Simulation summary

Task: estimate the r²SCAN+rVV10 result for monoclinic C₁₃H₂₀O₅ (space group P2₁).
Answer: electron effective mass m* 29.00 m_e

Q: What does r²SCAN+rVV10 give for monoclinic C₁₄H₁₀N₄S₂ (space group P2₁/c)?
A: The mean Bader effective charge Q_B of C is 0.26 e, the mean Bader effective charge Q_B of H is 0.11 e, the mean Bader effective charge Q_B of N is -1.32 e and the mean Bader effective charge Q_B of S is 0.25 e.

Q: What does r²SCAN shifted to the HSE06 gap give for orthorhombic aluminum hydride (space group Cmcm)?
A: The real part of the refractive index for E ∥ a at 589 nm is 1.91, the n (E ∥ b, λ = 589 nm) is 1.90 and the refractive index for 589 nm light polarised parallel to the c-axis is 1.91.

Q: What does r2SCAN give for Ni4GeVO8 (space group I-4m2)?
A: The mean Ni spin magnetic moment including the spin polarization it induces is 1.91 Bohr magnetons and the mean V spin magnetic moment including the spin polarization it induces is 0.82 Bohr magnetons.